Calculated properties

| compound | space group | system | theory | remark | surface energy [J/m2] |
|---|---|---|---|---|---|
| La<sub>2</sub>TaN<sub>3</sub>O(100) | Immm | 7.9 Å film | r²SCAN+rVV10 | - | 1.48 |
| Ba<sub>5</sub>Ca(10-10) | P-62m | 6.4 Å film | DFT-r2SCAN | doubtful: the cells may differ in a second way, such as a distortion that only some of them made, so their differences needn't come from the stated change | 0.34 |
| perovskite CaPbO<sub>3</sub>(001) | - | 8.5 Å film | DFT-HSE06 | - | 0.98 |
| Sc4Rh2NiGa | R-3m | (10-10) surface, 6.5 Å film | PET-OMat-S (machine-learned potential) | - | 1.38 |
| Hf<sub>3</sub>In<sub>4</sub>(100) | P4/mbm | 15.2 Å film | DFT-HSE06 | doubtful: it includes the strain energy of another functional's geometry | 1.45 |
| Ga<sub>2</sub>AlBAs<sub>4</sub>(010) | Cm | 3.8 Å film | PET-OMat-S (machine-learned potential) | - | 0.45 |
| Nb10Mo | C2/m | (001) surface, 18.5 Å film | SG4 | doubtful: it includes the strain energy of another functional's geometry | 2.72 |
| Mg<sub>2</sub>RhSi(10-10) | P6<sub>3</sub>/mmc | 3.6 Å film | DFT (LDA) | doubtful: it includes the strain energy of another functional's geometry | 1.59 |
| TiFe<sub>2</sub>Rh(110) | F-43m | 8.3 Å film | SCAN+rVV10 | doubtful: it includes the strain energy of another functional's geometry | 2.62 |
| La<sub>5</sub>Cu<sub>4</sub>Zn(101) | P4/mmm | 7.1 Å film | PET-OMat-S (machine-learned potential) | - | 0.84 |
| MgRuIn2 | Cmcm | (010) surface, 10.5 Å film | HSE12s | doubtful: it includes the strain energy of another functional's geometry | 0.75 |
| Sc<sub>2</sub>ZrCoCu<sub>2</sub>Al<sub>3</sub>(010) | Amm2 | 22.6 Å film | DFT (LDA) | doubtful: it includes the strain energy of another functional's geometry | 1.72 |
| AgIn(10-10) | P6/mmm | 8.2 Å film | DFT-HSE06 | doubtful: it includes the strain energy of another functional's geometry | 0.47 |
| Ba<sub>2</sub>AgSi(11-20) | R3m | 6.8 Å film | DFT-HSE06 | doubtful: it includes the strain energy of another functional's geometry | 0.53 |
| WCrB2 | I41md | (110) surface, 6.4 Å film | DFT-PBEsol | - | 3.04 |
| CoPd<sub>2</sub>(001) | Immm | 12.1 Å film | PBEsol+SOC | - | 2.09 |
| CuBO2 | I-42d | (110) surface, 6.1 Å film | DFT-r2SCAN | - | 0.50 |
| TaWMo2 | Immm | (010) surface, 11.2 Å film | DFT (LDA) | doubtful: it includes the strain energy of another functional's geometry | 3.31 |
| MgHfIr2 | P4/mmm | (110) surface, 4.5 Å film | PET-MAD-S 1.6 (machine-learned potential) | - | 2.03 |
| ScInAl2N4 | P3m1 | (11-20) surface, 6.6 Å film | DFT-PBEsol | - | 1.52 |
| PtCu(110) | Pmc2<sub>1</sub> | 11.4 Å film | optPBE-vdW | doubtful: it includes the strain energy of another functional's geometry | 1.83 |
| PdSn(11-20) | P6<sub>3</sub>/mmc | 6.1 Å film | DFT-HSE06 | doubtful: it includes the strain energy of another functional's geometry | 0.98 |
| W<sub>3</sub>Cr(110) | Fm-3m | 8.7 Å film | SevenNet-l3i5 (machine-learned potential) | - | 3.49 |
| ZrPtGe(11-20) | P6<sub>3</sub>mc | 6.4 Å film | optPBE-vdW | doubtful: it includes the strain energy of another functional's geometry | 1.88 |